First-principles data

r²SCAN run on Ta5Nb5Ir2 (space group C2/m) finished: interband ε2 (0.5 eV) = 110, interband ε2 (0.75 eV) = 85, interband ε2 (1 eV) = 64, interband ε2 (1.25 eV) = 49, interband ε2 (1.5 eV) = 39, interband ε2 (2 eV) = 27
r²SCAN+rVV10 run on AgScTe₃ (space group No. 11) finished: mean Bader charge (Ag) = 0.18 e, mean Bader charge (Sc) = 1.65 e, mean Bader charge (Te) = -0.61 e
r²SCAN run on La2PdAl7 (space group P-4m2) finished: volume = 20.7 Å³/atom
r²SCAN run on Hf₄PdPt₃ (space group No. 6) finished: states at Fermi level with spin-orbit coupling = 0.47 per eV per atom